DFT results

rhombohedral Al3IrZr2 [R-3m, No. 166] by r2SCAN → shear elastic modulus 99 GPa, modulus of elasticity in tension 245 GPa
tetragonal IrCa [I41/amd, No. 141] by r2SCAN → total magnetic moment per atom 0.00 μB per atom
TlIn(BO3)2 [R-3] by r2SCAN → B0 157 GPa
rhombohedral Ni7Sc3B2 [R-3m, No. 166], (10-14) surface, no spin by r2SCAN → γ_surf 2.10 J m⁻²
monoclinic WSr4O7 [P21, No. 4], (001) surface by RPBE → DFT-RPBE adsorption energy E_ads of H 0.20 eV
trigonal Al2TeO6 [P-31m, No. 162] by r2SCAN → shear elastic modulus 178 GPa, modulus of elasticity in tension 431 GPa
β-Mo3Gd2O12 [P-421m, No. 113] by HSE06 → calculated minimum vertical gap between the valence and conduction bands 5.10 eV, calculated Eg^SOC 5.08 eV
tetragonal Re2Zn5N8 [P-42m, No. 111] by r2SCAN → mass per unit volume 7.05 g/cm^3, energy above the lowest-energy combination of other phases 61 meV atom⁻¹, cohesion energy 4.13 eV atom⁻¹
tetragonal Ta16Ca7TeO48 [I-42m, No. 121] by r2SCANh → total magnetic moment per atom 0.00 μB per atom
monoclinic Na16Ce9O27 [Cm, No. 8] by r2SCAN → mass per unit volume 4.58 g/cm^3, cohesion energy 5.13 eV atom⁻¹
triclinic AlY5Si6O21 [P1, No. 1] by PBE0 → calculated energy gap 7.07 eV
rhombohedral Ga4Pt3Cs [R-3m, No. 166] by r2SCAN+rVV10 → B0 62 GPa